Cr4OS3Cl4 (#25); r²SCAN (remark: doubtful: it includes the strain energy of another functional's geometry); formation enthalpy: -1.3 eV per atom
MnFePt6 (#225); PBEsol (remark: not the ground state); formation enthalpy: -0.3 eV per atom
Cd3Y2In3 (#187); LDA (remark: doubtful: it includes the strain energy of another functional's geometry); formation enthalpy: -0.1 eV per atom
Nb2WCN2 (#46); vdW-DF-cx (remark: doubtful: it includes the strain energy of another functional's geometry); formation enthalpy: -1.1 eV per atom
VSi5C6 (P3m1); PET-OMat-S (machine-learned potential); formation enthalpy: -0.1 eV per atom
ordered In0.75Al0.25N (#156); MACE-MPA-0+D3(BJ) (machine-learned potential); formation enthalpy: -0.3 eV per atom
YLiSi (P-62m); PBEsol; formation enthalpy: -0.6 eV per atom
InIO3 (P63); RPBE (remark: doubtful: it includes the strain energy of another functional's geometry); formation enthalpy: -0.1 eV per atom
HfW3O8 (C2/m); revPBE (remark: doubtful: it includes the strain energy of another functional's geometry); formation enthalpy: -2.0 eV per atom
HfMoCSi (R3m); LDA (remark: doubtful: it includes the strain energy of another functional's geometry); formation enthalpy: -0.4 eV per atom
ordered InSe0.25S0.75 (#156); r2SCAN+D3(BJ) (remark: doubtful: it includes the strain energy of another functional's geometry); formation enthalpy: -0.7 eV per atom
Mg2HfSiO6 (#146); LDA (remark: doubtful: it includes the strain energy of another functional's geometry); formation enthalpy: -3.2 eV per atom
Ba2TiZrO6 (P4/mmm); PBE (remark: doubtful: it includes the strain energy of another functional's geometry); formation enthalpy: -3.2 eV per atom
ordered Sn0.5Ge0.25Si0.25 (#115); PET-OMat-S (machine-learned potential); formation enthalpy: 0.1 eV per atom
AlB2-type HfB2 (P6/mmm); r²SCAN; formation enthalpy: -1.1 eV per atom; vs experiment: formation enthalpy = -336.1 kJ/mol (298 K)
MnTa2O7 (#8); PBE+U; formation enthalpy: -2.8 eV per atom
NbP (#187); revPBE; formation enthalpy: -1.0 eV per atom
Au3NiCu4Sn4 (#38); r²SCAN (remark: doubtful: it includes the strain energy of another functional's geometry); formation enthalpy: -0.1 eV per atom
TiVGe2 (#47); r²SCAN; formation enthalpy: -0.3 eV per atom
In2AlN3 (#164); PET-OMat-S (machine-learned potential); formation enthalpy: -0.1 eV per atom
GaSb; r²SCAN; formation enthalpy: -0.2 eV per atom; vs experiment: formation enthalpy = -41.8 kJ/mol, or -0.217 eV/atom (298 K)
anti-La2O3-type Mg3Sb2; PBE; formation enthalpy: -0.4 eV per atom; vs experiment: formation enthalpy = -0.591 eV/atom
LuInN2 (#156); rSCAN (remark: doubtful: it includes the strain energy of another functional's geometry); formation enthalpy: -0.9 eV per atom
AlGaN2 (R-3m); PBEsol; formation enthalpy: -0.8 eV per atom